LAK ΔSCF on r²SCAN geometries predicts that an In atom (neighbours O at 2.02, 2.27, 2.27 and 2.30 Å; H at 1.77 Å; nearest metal In at 3.01 Å; 1.77 Å from the defect) at an O vacancy holding one H (charge -1; as H on metal; the missing O was bonded to 3 In and 1 Zn; nearest metals In at 1.8 Å, In at 2.3 Å, Zn at 2.7 Å, In at 3.7 Å and In at 3.8 Å) in amorphous In-Zn oxide (In:Zn = 2:1) (remark: not checked against measurements; a learned potential made the glass; it may ionize in a larger cell; metals trap two of the electrons, and in HSE06 such forms are almost never as stable as charge +1; without the cell's charged background, about 0.2 eV higher per unit of positive charge) has a core-level In 3d binding-energy shift (relative to its element's mean in the defect-free film) of 0.31 eV.
LAK ΔSCF on r²SCAN geometries predicts that an In atom (with a share of the trapped electrons; neighbours O at 2.15, 2.16, 2.19, 2.39 and 2.43 Å; nearest metal In at 2.84 Å; 3.07 Å from the defect) at interstitial H (charge -1; as a hydroxyl; nearest metals Zn at 2.7 Å, In at 2.7 Å, In at 3.1 Å, Zn at 3.2 Å and Ga at 3.3 Å) in amorphous In-Ga-Zn oxide (In:Ga:Zn = 1:4:1) (remark: not checked against measurements; a learned potential made the glass; metals trap two of the electrons, and in HSE06 such forms are almost never as stable as charge +1; without the cell's charged background, about 0.2 eV higher per unit of positive charge) has a core-level In 3d binding-energy shift (relative to its element's mean in the defect-free film) of -0.22 eV.
LAK ΔSCF on r²SCAN geometries predicts that an In atom (with a share of the trapped electrons; neighbours O at 2.11, 2.13, 2.16 and 2.30 Å; nearest metal In at 2.77 Å; 2.87 Å from the defect) at interstitial H (charge -1; as a hydroxyl; nearest metals Ga at 2.4 Å, Ga at 2.4 Å, Ga at 2.5 Å, Ga at 2.7 Å and In at 2.9 Å) in a-In-Ga-O (cation ratio In:Ga = 1:2) (remark: not checked against measurements; a learned potential made the glass; metals trap two of the electrons, and in HSE06 such forms are almost never as stable as charge +1; includes a lasting rearrangement of the glass; without the cell's charged background, about 0.2 eV higher per unit of positive charge) has a core-level In 3d binding-energy shift (relative to its element's mean in the defect-free film) of -0.31 eV.
PBEsol ΔSCF on HSE06 geometries gives an In atom (bonded to 6 O at 2.01 to 2.42 Å; 2.7 Å from the defect's centre; 2.6 Å into the amorphous InGa3Zn2O8 from the interface) at an O vacancy with added N (charge +5; 0.3 Å into the amorphous InGa3Zn2O8 from the interface) in a stack of HfO2 on InGa3Zn2O8 (both amorphous) (remark: atoms' shifts narrowly missed their lab check; one small model of the interface; includes a wider rearrangement of the stack; atoms move off their sites) a core-level In 3d binding-energy shift (relative to the mean line inside the amorphous InGa3Zn2O8 without the defect) of 0.83 eV, an initial-state part of the In 3d shift (relative to the mean line inside the amorphous InGa3Zn2O8 without the defect) of 0.86 eV and a final-state (screening) part of the In 3d shift (relative to the mean line inside the amorphous InGa3Zn2O8 without the defect) of -0.03 eV.
PBEsol ΔSCF on r²SCAN geometries predicts that an Ir substitutional on Ga in CuAu-I ordered In0.5Ga0.5As [P-4m2] (In and Ga in alternate (001) planes (the real alloy is mostly random), charge +2, atom: In with 4 As at 2.61 to 2.70 Å, 4.2 Å from the defect) (remark: such values missed their lab check, which had only other elements; one k-point can split like atoms by about 0.3 eV) has a core-level In 3d binding-energy shift (relative to the perfect crystal) of 0.28 eV.
r²SCAN ΔSCF predicts that an In atom (neighbours O at 2.10, 2.11, 2.23 and 2.51 Å; H at 1.79 Å; nearest metal In at 3.30 Å; 1.79 Å from the defect) at interstitial H (charge -1; as H on metal; nearest metals In at 1.8 Å, Ga at 2.3 Å, In at 2.9 Å, In at 2.9 Å and In at 3.7 Å) in amorphous mixed oxide of indium, gallium and zinc in the atomic proportions 10:1:1 (remark: not checked against measurements; a learned potential made the glass; usually not the lowest form at this charge; without the cell's charged background, about 0.2 eV higher per unit of positive charge) has a core-level In 3d binding-energy shift (relative to its element's mean in the defect-free film) of -0.33 eV.
HSE06 ΔSCF on r²SCAN geometries gives an In atom (with a share of the trapped electrons; neighbours O at 2.23, 2.23 and 2.33 Å; nearest metal Zn at 2.84 Å; 2.91 Å from the defect) at interstitial H (charge -1; as a hydroxyl; nearest metals Ga at 2.3 Å, Ga at 2.4 Å, In at 2.8 Å, In at 2.8 Å and Zn at 2.9 Å) in amorphous mixed oxide of indium, gallium and zinc in the atomic proportions 1:1:2 (remark: not checked against measurements; a learned potential made the glass; it may ionize in a larger cell; metals trap two of the electrons, and in HSE06 such forms are almost never as stable as charge +1; includes a lasting rearrangement of the glass; without the cell's charged background, about 0.2 eV higher per unit of positive charge) a core-level In 3d binding-energy shift (relative to its element's mean in the defect-free film) of -0.34 eV.
r²SCAN ΔSCF gives an In atom (with a share of the trapped electrons; neighbours O at 2.08, 2.22 and 2.26 Å; nearest metal In at 2.93 Å; 3.18 Å from the defect) at interstitial H (charge -1; as a hydroxyl; nearest metals In at 2.4 Å, In at 2.6 Å, In at 2.6 Å, In at 2.9 Å and In at 2.9 Å) in amorphous In2O3 (a-In2O3) (remark: not checked against measurements; a learned potential made the glass; it may ionize in a larger cell; metals trap two of the electrons, and in HSE06 such forms are almost never as stable as charge +1; includes a lasting rearrangement of the glass; without the cell's charged background, about 0.2 eV higher per unit of positive charge) a core-level In 3d binding-energy shift (relative to its element's mean in the defect-free film) of -0.29 eV.
LAK ΔSCF on r²SCAN geometries predicts that a metal with a share of the trapped electrons at an O vacancy (charge 0) in amorphous mixed oxide of indium, gallium and zinc in the atomic proportions 2:1:1 (remark: not checked against measurements; a learned potential made the glass; some sites may ionize in a larger cell; some sites include a lasting rearrangement of the glass) has a core-level In 3d binding-energy shift (relative to its element's mean in the defect-free film, mean over the 10 sites where it's bonded to 5 O) of -0.42 eV.
HSE06 ΔSCF on r²SCAN geometries gives an In atom (with a share of the trapped electrons; neighbours O at 2.11, 2.16, 2.31 and 2.48 Å; nearest metal Ga at 2.65 Å; 1.61 Å from the defect) at an O vacancy holding one H (charge -1; as H on metal; the missing O was bonded to 2 In and 1 Ga; nearest metals In at 1.6 Å, Ga at 1.8 Å, In at 2.2 Å, In at 3.5 Å and In at 3.5 Å) in amorphous In-Ga oxide (In:Ga = 2:1) (remark: not checked against measurements; a learned potential made the glass; it may ionize in a larger cell; metals trap two of the electrons, and in HSE06 such forms are almost never as stable as charge +1; without the cell's charged background, about 0.2 eV higher per unit of positive charge) a core-level In 3d binding-energy shift (relative to its element's mean in the defect-free film) of -0.51 eV.
LAK ΔSCF on r²SCAN geometries gives an In atom (with a share of the trapped electrons; neighbours O at 2.15, 2.21, 2.24, 2.28 and 2.40 Å; nearest metal In at 2.78 Å; 2.86 Å from the defect) at interstitial H (charge -1; as a hydroxyl; nearest metals Ga at 2.3 Å, Zn at 2.5 Å, In at 2.6 Å, In at 2.8 Å and Zn at 2.8 Å) in amorphous mixed oxide of indium, gallium and zinc in the atomic proportions 3:1:2 (remark: not checked against measurements; a learned potential made the glass; it may ionize in a larger cell; metals trap two of the electrons, and in HSE06 such forms are almost never as stable as charge +1; without the cell's charged background, about 0.2 eV higher per unit of positive charge) a core-level In 3d binding-energy shift (relative to its element's mean in the defect-free film) of -0.58 eV.
LAK ΔSCF on r²SCAN geometries gives an In atom (neighbours O at 2.07, 2.08, 2.13, 2.14 and 2.25 Å; nearest metal Ga at 3.16 Å) in amorphous mixed oxide of indium, gallium and zinc in the atomic proportions 4:1:1 (pristine, quenched model 6) (remark: not checked against measurements; a learned potential made the glass) a core-level In 3d binding-energy shift (relative to its element's mean in the defect-free film) of 0.07 eV.
HSE06 ΔSCF on r²SCAN geometries predicts that a metal with a share of the trapped electrons at an O vacancy holding one H (charge -1; with two electrons trapped on metals) in amorphous mixed oxide of indium, gallium and zinc in the atomic proportions 3:2:1 (remark: not checked against measurements; a learned potential made the glass; without the cell's charged background, about 0.2 eV higher per unit of positive charge; most sites may ionize in a larger cell; some sites include a lasting rearrangement of the glass; most sites are probably less stable than at charge +1) has a core-level In 3d binding-energy shift (relative to its element's mean in the defect-free film, lowest of 39 sites where that is In) of -1.13 eV, a core-level In 3d binding-energy shift (relative to its element's mean in the defect-free film, highest of 39 sites where that is In) of -0.02 eV, a core-level In 3d binding-energy shift (relative to its element's mean in the defect-free film, mean over the 10 sites where it's bonded to 3 O) of -0.51 eV, a core-level In 3d binding-energy shift (relative to its element's mean in the defect-free film, mean over the 14 sites where it's bonded to 4 O) of -0.49 eV, a core-level In 3d binding-energy shift (relative to its element's mean in the defect-free film, mean over the 3 sites where it's bonded to 4 O and 1 H) of -0.40 eV and a core-level In 3d binding-energy shift (relative to its element's mean in the defect-free film, mean over the 10 sites where it's bonded to 5 O) of -0.55 eV.
LAK ΔSCF on r²SCAN geometries gives an In atom (neighbours O at 2.07, 2.10, 2.34 and 2.52 Å; H at 1.80 Å; nearest metal In at 3.25 Å; 1.8 Å from the defect) at an O vacancy holding two H (charge 0; as two H on metals; the missing O was bonded to 2 In and 1 Zn; nearest metals Zn at 2.0 Å, In at 2.2 Å, In at 2.5 Å, Zn at 2.7 Å and In at 3.5 Å) in a-In-Zn-O (cation ratio In:Zn = 5:1) (remark: not checked against measurements; a learned potential made the glass; includes a lasting rearrangement of the glass) a core-level In 3d binding-energy shift (relative to its element's mean in the defect-free film) of 0.12 eV.
HSE06 ΔSCF on r²SCAN geometries gives an In atom (neighbours O at 2.18, 2.18, 2.19, 2.21, 2.28 and 2.36 Å; nearest metal In at 3.17 Å) in amorphous mixed oxide of indium, gallium and zinc in the atomic proportions 5:1:3 (pristine, quenched model 6) (remark: not checked against measurements; a learned potential made the glass) a core-level In 3d binding-energy shift (relative to its element's mean in the defect-free film) of 0.08 eV.
r²SCAN ΔSCF gives an In atom (with a share of the trapped electrons; neighbours O at 2.09, 2.14, 2.15 and 2.23 Å; nearest metal Zn at 2.81 Å; 1.99 Å from the defect) at an O vacancy with one H 2.1 Å away (charge -1; as H on metal; the missing O was bonded to 2 In and 2 Zn; the metals nearest to the vacant site are Zn at 1.7 Å, In at 2.0 Å, Zn at 2.3 Å, In at 2.6 Å and Zn at 2.6 Å) in a-In-Zn-O (cation ratio In:Zn = 1:3) (remark: not checked against measurements; a learned potential made the glass; it may ionize in a larger cell; metals trap two of the electrons, and in HSE06 such forms are almost never as stable as charge +1; without the cell's charged background, about 0.2 eV higher per unit of positive charge) a core-level In 3d binding-energy shift (relative to its element's mean in the defect-free film) of -0.45 eV.
HSE06 ΔSCF on r²SCAN geometries gives a Mg substitutional on In paired with a P-on-In antisite in In1 P1 (charge +1, atom: In with 4 P at 2.54 to 2.67 Å, 4.1 Å from the defect) (remark: such values missed their lab check, which had only other elements; one k-point can split like atoms by about 0.3 eV) a core-level In 3d binding-energy shift (relative to the perfect crystal) of 0.42 eV.
HSE06 ΔSCF on r²SCAN geometries predicts that an In atom (with a share of the trapped electrons; neighbours O at 2.08, 2.18 and 2.24 Å; nearest metal In at 2.97 Å; 1.56 Å from the defect) at an O vacancy (charge 0; the missing O was bonded to 3 In; nearest metals In at 1.6 Å, In at 2.2 Å, In at 2.6 Å, In at 2.8 Å and Ga at 3.0 Å) in amorphous In-Ga oxide (In:Ga = 3:1) (remark: not checked against measurements; a learned potential made the glass) has a core-level In 3d binding-energy shift (relative to its element's mean in the defect-free film) of -0.09 eV.
r²SCAN ΔSCF predicts that an In atom (neighbours O at 2.11, 2.12, 2.12, 2.14, 2.25 and 2.29 Å; nearest metal Zn at 2.79 Å) in amorphous mixed oxide of indium, gallium and zinc in the atomic proportions 2:3:1 (pristine, quenched model 3) (remark: not checked against measurements; a learned potential made the glass) has a core-level In 3d binding-energy shift (relative to its element's mean in the defect-free film) of -0.14 eV.
LAK ΔSCF on r²SCAN geometries gives an In atom (neighbours O at 2.09, 2.12, 2.19 and 2.21 Å; H at 1.86 Å; nearest metal In at 3.33 Å; 1.86 Å from the defect) at an O vacancy holding one H (charge -1; as H on metal; the missing O was bonded to 4 In; nearest metals In at 2.0 Å, In at 2.1 Å, In at 2.3 Å, In at 2.4 Å and In at 3.8 Å) in a-In-Ga-O (cation ratio In:Ga = 1:1) (remark: not checked against measurements; a learned potential made the glass; it may ionize in a larger cell; metals trap two of the electrons, and in HSE06 such forms are almost never as stable as charge +1; without the cell's charged background, about 0.2 eV higher per unit of positive charge) a core-level In 3d binding-energy shift (relative to its element's mean in the defect-free film) of -0.08 eV.
LAK ΔSCF on r²SCAN geometries gives an In atom (with a share of the trapped electrons; neighbours O at 2.12, 2.18, 2.25 and 2.41 Å; nearest metal In at 2.84 Å; 1.97 Å from the defect) at an O vacancy with one H 2.5 Å away (charge -1; as H on metal; the missing O was bonded to 4 In; the metals nearest to the vacant site are In at 1.9 Å, In at 2.0 Å, In at 2.5 Å, In at 2.7 Å and Ga at 3.6 Å) in amorphous InGaZnO4 with a low mass density of 5.53 g cm⁻³ (remark: not checked against measurements; a learned potential made the glass; metals trap two of the electrons, and in HSE06 such forms are almost never as stable as charge +1; includes a lasting rearrangement of the glass; without the cell's charged background, about 0.2 eV higher per unit of positive charge) a core-level In 3d binding-energy shift (relative to its element's mean in the defect-free film) of -0.30 eV.
HSE06 ΔSCF on r²SCAN geometries gives the metal atom (of those within 4 Å) whose 1s level changes most at interstitial H (charge +1) in a-In-Zn-O (cation ratio In:Zn = 1:2) (remark: not checked against measurements; a learned potential made the glass; without the cell's charged background, about 0.2 eV higher per unit of positive charge; some sites include a lasting rearrangement of the glass) a core-level In 3d binding-energy shift (relative to its element's mean in the defect-free film, mean over 6 sites where that is In) of 0.21 eV, a core-level In 3d binding-energy shift (relative to its element's mean in the defect-free film, lowest of 6 sites where that is In) of -0.02 eV and a core-level In 3d binding-energy shift (relative to its element's mean in the defect-free film, highest of 6 sites where that is In) of 0.48 eV.
HSE06 ΔSCF on r²SCAN geometries gives an In atom (with a share of the trapped electrons; neighbours O at 2.16, 2.19 and 2.21 Å; nearest metal Zn at 2.59 Å; 1.94 Å from the defect) at an O vacancy with one H 3.5 Å away (charge -1; as H on metal; the missing O was bonded to 1 In, 1 Ga and 1 Zn; the metals nearest to the vacant site are Zn at 1.7 Å, In at 1.9 Å, In at 2.4 Å, Zn at 3.3 Å and In at 3.4 Å) in amorphous mixed oxide of indium, gallium and zinc in the atomic proportions 2:1:2 (remark: not checked against measurements; a learned potential made the glass; it may ionize in a larger cell; metals trap two of the electrons, and in HSE06 such forms are almost never as stable as charge +1; without the cell's charged background, about 0.2 eV higher per unit of positive charge) a core-level In 3d binding-energy shift (relative to its element's mean in the defect-free film) of -0.44 eV.
HSE06 ΔSCF on r²SCAN geometries predicts that an In atom (neighbours O at 2.14, 2.17, 2.20, 2.23, 2.23 and 2.26 Å; nearest metal Zn at 2.98 Å) in amorphous mixed oxide of indium, gallium and zinc in the atomic proportions 2:1:3 (pristine, quenched model 3) (remark: not checked against measurements; a learned potential made the glass) has a core-level In 3d binding-energy shift (relative to its element's mean in the defect-free film) of -0.07 eV.